Calculated properties

* gallium aluminum phosphide Ga₂AlP₃ [P3m1], on the lattice of Ga2AlAs3: RPBE calculated Eg^dir 1.015 eV
* Mg₂SiO₄ (magnesium orthosilicate) [Fd3̄m]: GGA-PBE lowest zone-center optical phonon frequency (negative if imaginary) 191.9 cm⁻¹